## CoBaO3 (100) surface (Cmcm), film thickness 8.5 Å
HISS results
largest spin moment on one atom: 2.248 μB

## MoPt2-type Pt2W
PBEsol results
energy of formation: -0.4 eV/atom

## Pt3Mg4 (R-3m)
r2SCAN+SOC results
energy of formation: -0.8 eV/atom

## GaBiO3 (Cm), point defect Ga_Bi[0], simulation box of 30 atoms
r2SCAN+D3(BJ)-ATM results
calculated widest gap near the Fermi level: 3.172 eV
calculated gap between filled and empty levels: 3.172 eV

## W2SnS4Se2 (Cm), sheet, 1 layer
PET-MAD-S 1.6+D3(BJ) (machine-learned potential) results
cleavage energy: 0.4 J/m2

## In2Sc3LuF14 (Imm2)
SevenNet-0 (machine-learned potential) results
shear modulus (Hill average): 33.08 GPa
Young's modulus (Hill average): 85.98 GPa
highest zone-centre vibration of the computed cell: 544.3 cm⁻¹
energy of mixing from Sc2InF7 and Lu2InF7 in the Cmmm structure: 0.536 meV/atom
Poisson's ratio (Hill average): 0.299
longitudinal speed of sound in a polycrystal: 5.157 km/s

## SnPtPd3Zr4GeSi2 (Cm)
r2SCAN results
hole mass (harmonic mean over directions): 0.527 m_e
energy of mixing from Zr4Pt4SnGeSi2 and Zr4Pd4SnGeSi2 in the Pm structure: 0.790 meV/atom

## Ti3SiC (Cmcm), point defect Zr_Ti (14-fold site), 1/18 substitution
HSE06 results
density of states within about 0.4 eV of the Fermi level: 0.437 states/eV per atom

## PtNbSi (Pnma)
r2SCAN results
density of states within about 0.4 eV of the Fermi level: 0.528 states/eV per atom

## PbK2SSe (P-1), point defect V_Se[0], 30-site supercell, all Δμ = 0 relative to the elemental phases
LDA results
remark: doubtful: it includes the strain energy of another functional's geometry
defect formation energy: 2.4 eV

## AcFBrI, point defect I_Br[0] in a sheet, simulation box of 36 atoms
HSE06 results
remark: doubtful
ionization energy: 7.4 eV

## Bi2AgO3F (P2_1/m), point defect Ca_Ag, 1/4 substitution
r2SCAN results
lattice constant a: 7.648 Å
lattice constant b: 3.601 Å
lattice constant c: 8.605 Å
mean distance from the doped site to its 2 nearest neighbours: 2.250 Å
change in volume per atom: 0.691 %

## Ba4As2Se (Fd-3m)
HLE17 results
calculated band gap: 2.0 eV

## Mn3Nb2Ta (110) surface (P4/mmm), film thickness 4.3 Å
HSE06 results
calculated band gap: 0.0 eV

## Al3AgAs2Te2 (P-4m2), point defect I_Te, 1/8 substitution
r2SCAN+D3(BJ) results
remark: doubtful: it includes the strain energy of another functional's geometry
substitution energy: 1.1 eV

## Tl2CuAsO4 (P21), Sb substituting for As, 1 in 4
HSE06 results
remark: doubtful: two programs disagree under PBEsol
substitution energy: 1.2 eV

## InZnPt (F-43m)
PBEsol results
lowest optical phonon at the zone centre (negative if imaginary): 137.0 cm⁻¹

## perovskite GaYO3, point defect Hf_Y, 1/8 substitution
r2SCAN results
lattice constant a: 5.574 Å
lattice constant b: 7.585 Å
lattice constant c: 5.241 Å
mean distance from the doped site to its 8 nearest neighbours: 2.304 Å
change in volume per atom: 0.946 %

## V2FePt3 (Cmmm)
r2SCAN results
remark: not the ground state
net moment: 0.5 μB/atom

## Zn3Cd2S2Se3 (Imm2), point defect Ga_Zn (next to 2 S and 2 Se), 1/9 substitution
r2SCAN+D4 results
substitution energy: 1.6 eV

## AlGa2InAs4 (Pm), point defect Pb_Al, 1/4 substitution
PBEsol results
calculated gap between filled and empty levels: 0.000 eV

## Sr2Ag5Al3 (C222), Li substituting for Ag (site 4 of 4), 1 in 15
PET-OMat-S (machine-learned potential) results
substitution energy: 0.1 eV

## delafossite GaCuO2 (R-3m), vanadium-for-Ga substitution, x_V = 25%
r2SCAN results
lattice constant a: 2.998 Å
lattice constant c: 17.12 Å
mean distance from the doped site to its 6 nearest neighbours: 2.024 Å
change in volume per atom: 1.215 %

## Ag2BaBSe4 (I-42m), point defect V_Ag[0], simulation box of 32 atoms
r2SCAN+rVV10 results
density of states within about 0.4 eV of the Fermi level: 0.356 states/eV per atom